DFT results

We ran sX-LDA on La2Zn2PSbO2 (space group P4mm) (+1.5% uniaxial strain along [100]) and found that its calculated VBM–CBM gap is 0.6 eV.
When Sr₂SBr₂ (space group R3̄m) is calculated with rVV10, the lowest ω_opt(Γ) (< 0 if imaginary) is 57.27 cm⁻¹.
We ran r2SCAN meta-GGA on Sc₂HfZnN (space group P4/mmm) and found that its formation enthalpy is -1.0 eV/atom.
When NbTiPtSe6 (space group P3m1) is calculated with BEEF-vdW, the volume per atom is 24 Å3/atom.
We ran PBEsol+DMFT on Nb₃B₄ (space group Immm) and found that its maximum long-time d-shell magnetic moment in the paramagnetic phase is 0.094 μ_B, its largest instantaneous d-shell moment m_inst is 1.683 μ_B and its QP mass enhancement is 1.063.
When CuScSiTe₄ (space group I4̄) is calculated with DFT (PBEsol) (remark: without LO-TO splitting), the highest phonon wavenumber at q = 0 (without LO–TO splitting) is 344 cm⁻¹.
We ran HSE06 hybrid DFT on B3GaP4 (space group P3m1) and found that its C44 is 96.96 GPa, its VRH Poisson's ratio is 0.166, its empirical Vickers hardness estimate is 18.24 GPa, its polycrystalline P-wave velocity is 9.320 km s⁻¹, its speed of sound (shear waves, polycrystal) is 5.900 km s⁻¹ and its Debye temperature from elastic wave velocities is 811.0 K.
We ran DD-RSH-CAM on MgCd₄Te₂Se₃ (space group P1) and found that its calculated VBM–CBM gap is 2.0 eV.
We ran r2SCAN meta-GGA on ScLiSTe (space group R3̄m) (remark: without LO-TO splitting) and found that its highest phonon wavenumber at q = 0 (without LO–TO splitting) is 336 cm⁻¹.
We ran HISS on NbWRu₆Si₄ (space group I4/mmm) (pressurized to 4 GPa) and found that its calculated VBM–CBM gap is 0.0 eV.
We ran DFT (PBEsol) on SnSi₁₁ (space group P3m1) and found that its volume per atom is 21 Å3/atom.
We ran r2SCAN meta-GGA on Sr₂Ca₂Ru₄SiGe₃ (space group I4mm) (under biaxial strain of +2.4% in the (001) plane, other dimensions fixed) (remark: without LO-TO splitting) and found that its highest phonon wavenumber at q = 0 (without LO–TO splitting) is 344 cm⁻¹.
When AlP (space group P4₂/mnm) is calculated with HSE06 hybrid DFT (remark: doubtful: it includes the strain energy of another functional's geometry), the formation enthalpy is -0.7 eV/atom. Experiment gives AlP (F-43m) a formation enthalpy of -166.5 kJ/mol (single crystal, 298 K).
We ran TASK on MgCd₂ZnSe₄ (space group P4̄2m) and found that its calculated VBM–CBM gap is 2.7 eV.
We ran r2SCAN meta-GGA on TaPt₂SSe₅ (space group P3m1) (pressurized to 3 GPa) and found that its near-Fermi-level density of states (DOS, window half-width ≈ 0.2 eV) is 0.281 states/eV per atom.
When Au₄Ag₂ZnCd (space group I4/mmm) is calculated with PET-MAD-S 1.6 (machine-learned potential), the bulk modulus K is 102 GPa.